First-principles data

| formula | space group | system | theory | remark | energy relative to the ordered Cmmm structure [meV atom⁻¹] |
|---|---|---|---|---|---|
| orthorhombic W₂TeO₉ | Imma | ordered Imma structure with 67% unlike-atom pairs | HSEsol | doubtful: it includes the strain energy of another functional's geometry | -15.37 |